First-principles data

Within HSE06+D3(BJ), triclinic C4N5S3 (space group P-1, no. 2) is found to have a theoretical bandgap of 0.00 eV.
Within HSE06 hybrid DFT, chalcopyrite AgInS2 ([110] axis strained by -1.5%, remaining dimensions unchanged) is found to have a theoretical bandgap of 1.57 eV. Experiment gives unstrained AgInS2 (chalcopyrite, I-42d) a band gap of 1.9 eV (298 K, low-temperature form).
orthorhombic CuH2OCl (space group Pmma, no. 51) was studied in GGA-PBEsol, where its theoretical bandgap equals 1.02 eV.
Within HSE06 hybrid DFT, tetragonal GeSn2Zn3O6 (space group P4mm, no. 99) (under 2 GPa) is found to have a theoretical bandgap of 2.22 eV.
Within GGA-PBEsol, Fe5Co2Ni5 (space group C2/m) (+1.12% shear strain between [010] and [001]) is found to have a theoretical bandgap of 0.00 eV.
tetragonal Pb4MnSe2Te3 (space group I4mm, no. 107) was studied in HSE06 hybrid DFT (remark: not the ground state), where its theoretical bandgap equals 0.83 eV.
MgGa2SnO6 (space group P-3m1) was studied in evGW0@r²SCAN, where its theoretical bandgap equals 3.08 eV.
Within HISS, orthorhombic Ba3BiAs4 (space group Immm, no. 71) (uniaxial [001] strain of +1.5%) is found to have a theoretical bandgap of 0.00 eV.
Ag3TiF7 (space group Cm) was studied in HSE06 hybrid DFT, where its theoretical bandgap equals 2.92 eV.
Within GGA-PBEsol, tetragonal LuMoO4 (space group I41/amd, no. 141) is found to have a theoretical bandgap of 0.00 eV.
Within HSE06 hybrid DFT, rhombohedral BaAl2TiO6 (space group R-3, no. 148) (ordering with R-3 symmetry, 33% of pairs unlike) is found to have a theoretical bandgap of 2.02 eV.
Within HSE06 hybrid DFT, tetragonal LaMnPtGe2 (space group I-4m2, no. 119) (-2% biaxial strain parallel to (001)) is found to have a theoretical bandgap of 0.00 eV.
Within AM05, orthorhombic MoCoGe (space group Pnma, no. 62) (with the lattice vectors of NbCoGe) is found to have a theoretical bandgap of 0.00 eV.
Within GW (G₀W₀@HSE06), cubic C4H12Br4FeAs (space group F-43m, no. 216) (under 1 GPa) is found to have a theoretical bandgap of 5.00 eV.
Ga3Al2P4Sb (space group Imm2) was studied in evGW0@PBEsol, where its theoretical bandgap equals 1.49 eV.
C16H24Cl2N2O4 (space group P-1) (-2% biaxial strain in the (001) plane) was studied in HSE06+D3, where its theoretical bandgap equals 2.59 eV.